Crystal & Space group & System & Functional & Remark & Antisite pair formation energy (nearby sites) [eV] \\
\hline
wolframite-type magnesium molybdate & - & Mg_Mo–Mo_Mg double antisite, charge: 0 & DFT-r2SCAN & - & 3.88 \\
BaPTe3 & P21/c, #14 & Ba_Te–Te_Ba double antisite, charge: 0 & r2SCAN+rVV10 & ends as another defect, in which an exchanged atom lies far from the site that it was given & 2.55 \\